DFT results

| Formula | Functional | Remark | Thermodynamic threshold (T = 0 K) [eV] |
|---|---|---|---|
| gas-phase dissociative ionization e⁻ + TiCpF → TiCp⁺ + F + 2 e⁻ | ωB97M-V//ωB97X-D3(BJ) | not checked against measurements | 12.16 |